Computed values

Q: What does r2SCAN+D4 give for a substitutional S impurity at the N site (site 2 of 5) in CsN9Sr (C2/c, No. 15) (1-in-36 replacement) (remark: doubtful: it includes the strain energy of another functional's geometry)?
A: The substitution energy E_sub is 0.82 eV.

Task: estimate the DFT-PBEsol result for the neutral Ba self-interstitial in BaGa2Pt2 (I4/mmm, No. 139) (25-atom simulation cell).
Answer: D(E) averaged from about 0.4 eV below to about 0.4 eV above EF 0.443 states/eV per atom

Q: What does DFT (LDA) give for Mg5Pt3 (I4/mcm, No. 140)?
A: The D(E) averaged from about 0.4 eV below to about 0.4 eV above EF is 0.360 states/eV per atom.

Task: estimate the DFT-PBEsol result for the Hf2N3Y (11-20) surface (P-3m1, No. 164) (d_slab = 6.5 Å).
Answer: work function φ 3.13 eV

Task: estimate the DFT-PBEsol result for the Ag4AuIn (11-20) surface (P3m1, No. 156) (d_slab = 5.9 Å).
Answer: work function φ 4.39 eV

Task: estimate the DFT-r2SCAN result for Cd3Cu2PtY3 (P-62m, No. 189).
Answer: volume per atom 21.3 Å^3/atom

Q: What does DFT-r2SCAN give for the H4Na2Pd (101) surface (I4/mmm, No. 139) (d_slab = 12.3 Å)?
A: The ionisation energy is 5.13 eV.

Task: estimate the HISS result for MgHfZrPd (P4mm).
Answer: computed band gap 0.00 eV

Task: estimate the r2SCAN+rVV10 result for the CoMoNi2Si5 (010) surface (Imm2, No. 44) (d_slab = 7.6 Å).
Answer: computed band gap 0.00 eV

Q: What does DFT-r2SCAN give for the neutral Sb vacancy in AuPd6Sb2 (C2/m, No. 12) (36-atom supercell, referenced to the pure elements)?
A: The E_form is 1.99 eV.

Q: What does vdW-DF2 give for MgZnC2N4 (P2/m)?
A: The volume per atom is 11.5 Å^3/atom.

Task: estimate the PBEsol+DMFT result for CoGaGe (P4/nmm, No. 129).
Answer: largest lasting magnetic moment of any d shell in the paramagnetic regime 0.305 μ_B, maximum instantaneous local moment of a d shell 1.383 μ_B and quasiparticle mass renormalisation 1.518

Q: What does DFT-HSE06 give for silver potassium carbonate (Ibca, No. 73)?
A: The computed widest DOS gap near the Fermi level EF is 3.826 eV and the computed energy of the lowest unoccupied state relative to the highest occupied state is 3.826 eV.

Task: estimate the r2SCAN+D3(BJ) result for a substitutional Cl impurity at the S site (site 7 of 8) in NbS8W3 (Pm, No. 6) (1-in-32 replacement).
Answer: lattice parameter along the a axis 6.360 Å, lattice parameter b 3.215 Å, unit-cell parameter c 11.10 Å, doped-site bond distance d_avg, averaged over the 3 nearest neighbours 2.472 Å and volume change per atom 0.058 %

Task: estimate the DFT-r2SCAN result for a (110) slab of Ni4Zn (roughly 12 Å in thickness, corresponding to a {210} face of the cubic parent).
Answer: D(E) averaged from about 0.2 eV below to about 0.2 eV above EF 0.961 states/eV per atom, degree of spin polarisation around EF -64.99 % and largest on-site spin moment 0.697 μ_B

Q: What does DFT-r2SCAN give for BaCuOS (Pmmm, No. 47)?
A: The D(E) averaged from about 0.4 eV below to about 0.4 eV above EF is 0.395 states/eV per atom, the isotropic shear modulus μ (Hill approximation) is 20.46 GPa, the VRH Young's modulus is 56.03 GPa, the BaCuO2–BaCuS2 mixing energy (P4/mmm endmembers as reference) is 223.3 meV/atom, the Poisson's ratio (Voigt–Reuss–Hill average) is 0.369 and the polycrystalline longitudinal sound velocity is 4.386 km/s.